Task: estimate the r²SCAN result for an In_Al center (site 3 of 3) in Al6 Co5 Ni1 [No. 10] (1 in every 18 substituted).
Answer: lattice constant a 6.388 Å, lattice constant b 2.842 Å, lattice constant c 8.063 Å, mean distance from the doped site to its 8 nearest neighbours 2.537 Å and change in volume per atom 1.835 %

Task: estimate the r²SCAN+rVV10 result for Ir substituting for Os in OsHCl6 [C2/m] (1 in 4).
Answer: net spin moment of the cell 1 μB and largest spin moment on one atom 1.657 μB